Simulation summary

- A15 Ta3Au (Pm-3n), +0.5% uniaxial strain along [001]: HSE12s lowest optical phonon at the zone centre (negative if imaginary) 78.87 cm⁻¹
- BaCaMg (I4mm): DFT-HSE06 lowest optical phonon at the zone centre (negative if imaginary) 87.24 cm⁻¹